W at infinite dilution in AlB2-type titanium diboride was studied in r²SCAN, where its heat of solution of W on Ti's site equals -1.06 eV, its heat of solution of W on Ti's site at saturation equals 0.05 eV, its change of volume by one atom of W on Ti's site equals -0.2 Å³ and its binding energy of W on Ti's site with a vacancy equals 0.79 eV.